According to r²SCAN, hafnium substituting for gallium (Hf_Ga) in GaN (charge +1, atom: Ga with 4 N at 1.94 to 1.97 Å, 3.3 Å from the defect) has a ground-state q_Bader(Ga) of 1.61 e and a shift in the QTAIM atomic charge of Ga from its value in the defect-free crystal of 0.00 e.
At the r²SCAN level, In on Ga's site next to a vacancy of O in beta-Ga2O3 in C2/m (charge 0, on the O site with 3 Ga at 1.84 to 1.94 Å and the Ga site with 4 O at 1.84 to 1.87 Å) shows a Bader effective charge of an individual Ga atom at a distance of 2.1 Å from the defect center of 1.40 e, an average Bader charge of 3 O atoms 2.5 Å from the defect center of -1.29 e, a Bader effective charge of an individual Ga atom at a distance of 2.6 Å from the defect center of 1.87 e, an average Bader charge of 2 O atoms 2.8 Å from the defect center of -1.31 e, a Bader effective charge of an individual O atom at a distance of 3.0 Å from the defect center of -1.31 e and an average Bader charge of 3 O atoms 3.1 Å from the defect center of -1.30 e.